Calculated properties

Formula	Space group	System	Method	Remark	Result
Mg2VO3	P-3m1	temperature: 300, mass of: O, mass: 21.9	Boltzmann equation in r²SCAN, with O's mass set to 21.9	without scattering by spins	Tr(κ_ph)/3 at room temperature from the phonon Boltzmann equation at the r2SCAN level, with one atomic species assigned a different mass 36.68 W m⁻¹ K⁻¹; largest principal value of the r2SCAN BTE lattice thermal conductivity tensor at room temperature with the mass of one element artificially altered 40.87 W m⁻¹ K⁻¹; r2SCAN BTE phonon thermal conductivity κ_ph in the direction of poorest heat conduction at room temperature, with one element assigned a different mass 28.28 W m⁻¹ K⁻¹; lattice thermal conductivity anisotropy κ_max/κ_min at room temperature with one element's mass changed (BTE, r2SCAN) 1.45; isotopically pure average lattice thermal conductivity at room temperature (r2SCAN, BTE, one element's mass changed) 40.42 W m⁻¹ K⁻¹; a-axis lattice thermal conductivity κ_lat at room temperature with mass substitution on one element (r2SCAN, phonon BTE) 40.87 W m⁻¹ K⁻¹
ordered MgTe0.5Se0.5	R3m	temperature: 300, mass of: Te, mass: 79.0	Boltzmann equation in r²SCAN+rVV10, with Te's mass set to 79	-	Tr(κ_ph)/3 at room temperature from the phonon Boltzmann equation at the r2SCAN level, with one atomic species assigned a different mass 15.20 W m⁻¹ K⁻¹; largest principal value of the r2SCAN BTE lattice thermal conductivity tensor at room temperature with the mass of one element artificially altered 15.72 W m⁻¹ K⁻¹; r2SCAN BTE phonon thermal conductivity κ_ph in the direction of poorest heat conduction at room temperature, with one element assigned a different mass 14.16 W m⁻¹ K⁻¹; lattice thermal conductivity anisotropy κ_max/κ_min at room temperature with one element's mass changed (BTE, r2SCAN) 1.11; isotopically pure average lattice thermal conductivity at room temperature (r2SCAN, BTE, one element's mass changed) 16.05 W m⁻¹ K⁻¹; mean fractional linewidth ⟨Γ/ω⟩ at room temperature from the phonon BTE (r2SCAN, one element assigned a different mass) 0.81 %
LN-type zinc tin trioxide	-	temperature: 300, mass of: Zn, mass: 24.3	Boltzmann equation in r²SCAN, with Zn's mass set to 24.3	-	Tr(κ_ph)/3 at room temperature from the phonon Boltzmann equation at the r2SCAN level, with one atomic species assigned a different mass 9.68 W m⁻¹ K⁻¹; largest principal value of the r2SCAN BTE lattice thermal conductivity tensor at room temperature with the mass of one element artificially altered 10.44 W m⁻¹ K⁻¹; r2SCAN BTE phonon thermal conductivity κ_ph in the direction of poorest heat conduction at room temperature, with one element assigned a different mass 9.30 W m⁻¹ K⁻¹; lattice thermal conductivity anisotropy κ_max/κ_min at room temperature with one element's mass changed (BTE, r2SCAN) 1.12; isotopically pure average lattice thermal conductivity at room temperature (r2SCAN, BTE, one element's mass changed) 9.79 W m⁻¹ K⁻¹; mean fractional linewidth ⟨Γ/ω⟩ at room temperature from the phonon BTE (r2SCAN, one element assigned a different mass) 1.90 %
chalcopyrite cadmium silicon diarsenide	-	temperature: 300, mass of: Cd, mass: 24.3	Boltzmann equation in r²SCAN, with Cd's mass set to 24.3	-	Tr(κ_ph)/3 at room temperature from the phonon Boltzmann equation at the r2SCAN level, with one atomic species assigned a different mass 16.71 W m⁻¹ K⁻¹; largest principal value of the r2SCAN BTE lattice thermal conductivity tensor at room temperature with the mass of one element artificially altered 17.44 W m⁻¹ K⁻¹; r2SCAN BTE phonon thermal conductivity κ_ph in the direction of poorest heat conduction at room temperature, with one element assigned a different mass 15.23 W m⁻¹ K⁻¹; lattice thermal conductivity anisotropy κ_max/κ_min at room temperature with one element's mass changed (BTE, r2SCAN) 1.15; isotopically pure average lattice thermal conductivity at room temperature (r2SCAN, BTE, one element's mass changed) 16.80 W m⁻¹ K⁻¹; mean fractional linewidth ⟨Γ/ω⟩ at room temperature from the phonon BTE (r2SCAN, one element assigned a different mass) 0.67 %
MgCd3Te4	I-42m	temperature: 300, mass of: Cd, mass: 171.2	Boltzmann equation in r²SCAN, with Cd's mass set to 171.2	-	Tr(κ_ph)/3 at room temperature from the phonon Boltzmann equation at the r2SCAN level, with one atomic species assigned a different mass 3.45 W m⁻¹ K⁻¹; largest principal value of the r2SCAN BTE lattice thermal conductivity tensor at room temperature with the mass of one element artificially altered 3.51 W m⁻¹ K⁻¹; r2SCAN BTE phonon thermal conductivity κ_ph in the direction of poorest heat conduction at room temperature, with one element assigned a different mass 3.33 W m⁻¹ K⁻¹; lattice thermal conductivity anisotropy κ_max/κ_min at room temperature with one element's mass changed (BTE, r2SCAN) 1.06; isotopically pure average lattice thermal conductivity at room temperature (r2SCAN, BTE, one element's mass changed) 3.49 W m⁻¹ K⁻¹; mean fractional linewidth ⟨Γ/ω⟩ at room temperature from the phonon BTE (r2SCAN, one element assigned a different mass) 2.00 %
ZrSiTe4	Cmc21	temperature: 300, mass of: Si, mass: 118.7	Boltzmann equation in r²SCAN+rVV10, with Si's mass set to 118.7	-	Tr(κ_ph)/3 at room temperature from the phonon Boltzmann equation at the r2SCAN level, with one atomic species assigned a different mass 4.12 W m⁻¹ K⁻¹; largest principal value of the r2SCAN BTE lattice thermal conductivity tensor at room temperature with the mass of one element artificially altered 8.09 W m⁻¹ K⁻¹; r2SCAN BTE phonon thermal conductivity κ_ph in the direction of poorest heat conduction at room temperature, with one element assigned a different mass 1.05 W m⁻¹ K⁻¹; lattice thermal conductivity anisotropy κ_max/κ_min at room temperature with one element's mass changed (BTE, r2SCAN) 7.72; isotopically pure average lattice thermal conductivity at room temperature (r2SCAN, BTE, one element's mass changed) 4.19 W m⁻¹ K⁻¹; mean fractional linewidth ⟨Γ/ω⟩ at room temperature from the phonon BTE (r2SCAN, one element assigned a different mass) 1.30 %
hexagonal dilithium peroxide	-	temperature: 300, mass of: Li, mass: 1.0	Boltzmann equation in r²SCAN, with Li's mass set to 1	-	Tr(κ_ph)/3 at room temperature from the phonon Boltzmann equation at the r2SCAN level, with one atomic species assigned a different mass 27.42 W m⁻¹ K⁻¹; largest principal value of the r2SCAN BTE lattice thermal conductivity tensor at room temperature with the mass of one element artificially altered 30.73 W m⁻¹ K⁻¹; r2SCAN BTE phonon thermal conductivity κ_ph in the direction of poorest heat conduction at room temperature, with one element assigned a different mass 20.78 W m⁻¹ K⁻¹; lattice thermal conductivity anisotropy κ_max/κ_min at room temperature with one element's mass changed (BTE, r2SCAN) 1.48; isotopically pure average lattice thermal conductivity at room temperature (r2SCAN, BTE, one element's mass changed) 27.63 W m⁻¹ K⁻¹; mean fractional linewidth ⟨Γ/ω⟩ at room temperature from the phonon BTE (r2SCAN, one element assigned a different mass) 2.02 %
Ga4As2O9	Pbam	temperature: 300, mass of: Ga, mass: 27.0	Boltzmann equation in r²SCAN, with Ga's mass set to 27	-	Tr(κ_ph)/3 at room temperature from the phonon Boltzmann equation at the r2SCAN level, with one atomic species assigned a different mass 5.99 W m⁻¹ K⁻¹; largest principal value of the r2SCAN BTE lattice thermal conductivity tensor at room temperature with the mass of one element artificially altered 7.54 W m⁻¹ K⁻¹; r2SCAN BTE phonon thermal conductivity κ_ph in the direction of poorest heat conduction at room temperature, with one element assigned a different mass 4.94 W m⁻¹ K⁻¹; lattice thermal conductivity anisotropy κ_max/κ_min at room temperature with one element's mass changed (BTE, r2SCAN) 1.53; isotopically pure average lattice thermal conductivity at room temperature (r2SCAN, BTE, one element's mass changed) 6.03 W m⁻¹ K⁻¹; mean fractional linewidth ⟨Γ/ω⟩ at room temperature from the phonon BTE (r2SCAN, one element assigned a different mass) 2.88 %
FeSi-type OsSi	P213	temperature: 300, grain: 20, mass of: Os, mass: 101.1	Boltzmann equation in r²SCAN, with Os's mass set to 101.1	-	Tr(κ_ph)/3 at room temperature from the phonon Boltzmann equation at the r2SCAN level, with one atomic species assigned a different mass 18.87 W m⁻¹ K⁻¹; largest principal value of the r2SCAN BTE lattice thermal conductivity tensor at room temperature with the mass of one element artificially altered 18.87 W m⁻¹ K⁻¹; r2SCAN BTE phonon thermal conductivity κ_ph in the direction of poorest heat conduction at room temperature, with one element assigned a different mass 18.87 W m⁻¹ K⁻¹; lattice thermal conductivity anisotropy κ_max/κ_min at room temperature with one element's mass changed (BTE, r2SCAN) 1.00; isotopically pure average lattice thermal conductivity at room temperature (r2SCAN, BTE, one element's mass changed) 19.10 W m⁻¹ K⁻¹; mean fractional linewidth ⟨Γ/ω⟩ at room temperature from the phonon BTE (r2SCAN, one element assigned a different mass) 0.54 %
Gd3As2Te	C2/m	temperature: 300, mass of: Te, mass: 74.9	Boltzmann equation in r²SCAN, with Te's mass set to 74.9	without scattering by electrons or spins; metallic, and in good metals electrons carry most of the heat; the lattice part leaves out scattering by electrons, so may be too high	Tr(κ_ph)/3 at room temperature from the phonon Boltzmann equation at the r2SCAN level, with one atomic species assigned a different mass 9.04 W m⁻¹ K⁻¹; largest principal value of the r2SCAN BTE lattice thermal conductivity tensor at room temperature with the mass of one element artificially altered 9.45 W m⁻¹ K⁻¹; r2SCAN BTE phonon thermal conductivity κ_ph in the direction of poorest heat conduction at room temperature, with one element assigned a different mass 8.56 W m⁻¹ K⁻¹; lattice thermal conductivity anisotropy κ_max/κ_min at room temperature with one element's mass changed (BTE, r2SCAN) 1.10; isotopically pure average lattice thermal conductivity at room temperature (r2SCAN, BTE, one element's mass changed) 9.17 W m⁻¹ K⁻¹; a-axis lattice thermal conductivity κ_lat at room temperature with mass substitution on one element (r2SCAN, phonon BTE) 9.32 W m⁻¹ K⁻¹
monoclinic Cu2SiS3	-	temperature: 300, mass of: S, mass: 127.6	Boltzmann equation in r²SCAN, with S's mass set to 127.6	-	Tr(κ_ph)/3 at room temperature from the phonon Boltzmann equation at the r2SCAN level, with one atomic species assigned a different mass 4.52 W m⁻¹ K⁻¹; largest principal value of the r2SCAN BTE lattice thermal conductivity tensor at room temperature with the mass of one element artificially altered 5.10 W m⁻¹ K⁻¹; r2SCAN BTE phonon thermal conductivity κ_ph in the direction of poorest heat conduction at room temperature, with one element assigned a different mass 4.16 W m⁻¹ K⁻¹; lattice thermal conductivity anisotropy κ_max/κ_min at room temperature with one element's mass changed (BTE, r2SCAN) 1.22; isotopically pure average lattice thermal conductivity at room temperature (r2SCAN, BTE, one element's mass changed) 4.55 W m⁻¹ K⁻¹; mean fractional linewidth ⟨Γ/ω⟩ at room temperature from the phonon BTE (r2SCAN, one element assigned a different mass) 2.42 %
chalcopyrite magnesium silicon arsenide	-	temperature: 300, mass of: Si, mass: 116.2	Boltzmann equation in r²SCAN, with Si's mass set to 116.2	-	Tr(κ_ph)/3 at room temperature from the phonon Boltzmann equation at the r2SCAN level, with one atomic species assigned a different mass 15.06 W m⁻¹ K⁻¹; largest principal value of the r2SCAN BTE lattice thermal conductivity tensor at room temperature with the mass of one element artificially altered 15.94 W m⁻¹ K⁻¹; r2SCAN BTE phonon thermal conductivity κ_ph in the direction of poorest heat conduction at room temperature, with one element assigned a different mass 14.61 W m⁻¹ K⁻¹; lattice thermal conductivity anisotropy κ_max/κ_min at room temperature with one element's mass changed (BTE, r2SCAN) 1.09; isotopically pure average lattice thermal conductivity at room temperature (r2SCAN, BTE, one element's mass changed) 15.29 W m⁻¹ K⁻¹; mean fractional linewidth ⟨Γ/ω⟩ at room temperature from the phonon BTE (r2SCAN, one element assigned a different mass) 0.60 %